At the HSE06 on r²SCAN geometries level, an H atom (of a hydroxyl; nearest O at 0.969 and 2.31 Å; its O has Zn at 2.08 Å (which has 4 O), Zn at 2.21 Å (3 O), Zn at 2.24 Å (5 O)) at interstitial H (charge -1; as a hydroxyl; nearest metals Zn at 2.3 Å, Zn at 2.4 Å, Zn at 2.6 Å, Zn at 2.7 Å and Ga at 3.0 Å) in amorphous oxide of Ga and Zn in the atomic ratio 1:2 (remark: such values missed their lab check, which had only other elements; a learned potential made the glass; metals trap two of the electrons, and in HSE06 such forms are almost never as stable as charge +1; includes a lasting rearrangement of the glass) shows a NQCC C_Q for ²H of 0.299 MHz and a quadrupole asymmetry parameter η of 0.04.
At the LAK on r²SCAN geometries level, an H atom (neighbours Ga at 1.53 Å (which has 3 O); nearest O at 2.64 and 2.75 Å) at an O vacancy holding two H (charge +2; as one H on metal and a hydroxyl; the missing O was bonded to 3 Ga; nearest metals Ga at 1.6 Å, Ga at 2.6 Å, Ga at 3.0 Å, Ga at 3.3 Å and Ga at 3.3 Å) in amorphous oxide of Ga and Zn in the atomic ratio 5:1 (remark: such values missed their lab check, which had only other elements; a learned potential made the glass) shows a NQCC C_Q for ²H of 0.087 MHz and a quadrupole asymmetry parameter η of 0.05.
At the HSE06 on r²SCAN geometries level, an H atom (of a hydroxyl; nearest O at 1.004 and 1.67 Å; its O has In at 2.22 Å (which has 6 O), In at 2.24 Å (4 O), In at 2.46 Å (6 O)) at interstitial H (charge -1; as a hydroxyl; nearest metals In at 2.5 Å, In at 2.6 Å, In at 2.7 Å, In at 2.8 Å and In at 2.9 Å) in glassy In2O3 (remark: such values missed their lab check, which had only other elements; a learned potential made the glass; it may ionize in a larger cell; metals trap two of the electrons, and in HSE06 such forms are almost never as stable as charge +1; includes a lasting rearrangement of the glass) shows a NQCC C_Q for ²H of 0.186 MHz and a quadrupole asymmetry parameter η of 0.05.
According to HSE06 on r²SCAN geometries, an H atom (of a hydroxyl; nearest O at 0.979 and 1.95 Å; its O has Ga at 1.82 Å (which has 4 O), In at 2.20 Å (4 O)) at interstitial H (charge -1; as a hydroxyl; nearest metals Ga at 2.4 Å, In at 2.8 Å, In at 3.0 Å, In at 3.2 Å and Ga at 3.2 Å) in non-crystalline In–Ga–Zn oxide with [In]:[Ga]:[Zn] = 3:2:1 (remark: such values missed their lab check, which had only other elements; a learned potential made the glass; it may ionize in a larger cell; metals trap two of the electrons, and in HSE06 such forms are almost never as stable as charge +1; includes a lasting rearrangement of the glass) has a NQCC C_Q for ²H of 0.254 MHz and a quadrupole asymmetry parameter η of 0.06.
At the LAK on r²SCAN geometries level, an H atom (neighbours Ga at 1.54 Å (which has 3 O), Ga at 1.93 Å (4 O); nearest O at 2.29 and 2.46 Å) at an O vacancy holding one H (charge -1; as H on metal; the missing O was bonded to 3 Ga; nearest metals Ga at 1.7 Å, Ga at 1.8 Å, Ga at 2.2 Å, In at 3.2 Å and Ga at 3.4 Å) in amorphous oxide of In and Ga in the atomic ratio 1:5 (remark: such values missed their lab check, which had only other elements; a learned potential made the glass; metals trap two of the electrons, and in HSE06 such forms are almost never as stable as charge +1) shows a NQCC C_Q for ²H of 0.105 MHz and a quadrupole asymmetry parameter η of 0.16.
At the DFT-r2SCAN level, an H atom (neighbours In at 1.92 Å (which has 4 O), In at 2.03 Å (4 O); nearest O at 2.63 and 2.65 Å) at an O vacancy holding one H (charge +1; as H on metal; the missing O was bonded to 3 In and 1 Zn; nearest metals In at 2.1 Å, Zn at 2.4 Å, In at 2.6 Å, In at 2.7 Å and In at 3.0 Å) in amorphous oxide of In and Zn in the atomic ratio 2:1 (remark: such values missed their lab check, which had only other elements; a learned potential made the glass; includes a lasting rearrangement of the glass) shows a NQCC C_Q for ²H of 0.043 MHz and a quadrupole asymmetry parameter η of 0.42.
At the HSE06 on r²SCAN geometries level, an H atom (neighbours In at 1.91 Å (which has 6 O), In at 2.14 Å (5 O), In at 2.40 Å (5 O); nearest O at 2.41 and 2.45 Å) at an O vacancy holding one H (charge +1; as H on metal; the missing O was bonded to 4 In; nearest metals In at 2.0 Å, In at 2.3 Å, In at 2.4 Å, In at 2.5 Å and In at 3.3 Å) in amorphous oxide of In and Ga in the atomic ratio 2:1 (remark: such values missed their lab check, which had only other elements; a learned potential made the glass; includes a lasting rearrangement of the glass) shows a NQCC C_Q for ²H of 0.032 MHz and a quadrupole asymmetry parameter η of 0.83.
At the HSE06 on r²SCAN geometries level, an H atom (of a hydroxyl; nearest O at 0.985 and 1.76 Å; its O has Ga at 1.89 Å (which has 4 O), Ga at 2.05 Å (5 O)) at interstitial H (charge -1; as a hydroxyl; nearest metals Ga at 2.3 Å, Ga at 2.3 Å, Ga at 2.4 Å, Ga at 2.5 Å and Ga at 2.9 Å) in glassy Ga2O3 (remark: such values missed their lab check, which had only other elements; a learned potential made the glass; metals trap two of the electrons; includes a lasting rearrangement of the glass) shows a NQCC C_Q for ²H of 0.225 MHz and a quadrupole asymmetry parameter η of 0.12.
According to HSE06 on r²SCAN geometries, an H atom (of a hydroxyl; nearest O at 0.979 and 2.02 Å; its O has Zn at 2.04 Å (which has 4 O), Zn at 2.05 Å (4 O), In at 2.14 Å (5 O)) at interstitial H (charge +1; as a hydroxyl; nearest metals In at 2.5 Å, Zn at 2.5 Å, Zn at 2.6 Å, Zn at 2.8 Å and Zn at 2.8 Å) in amorphous oxide of In and Zn in the atomic ratio 1:5 (remark: such values missed their lab check, which had only other elements; a learned potential made the glass; includes a lasting rearrangement of the glass) has a NQCC C_Q for ²H of 0.253 MHz and a quadrupole asymmetry parameter η of 0.05.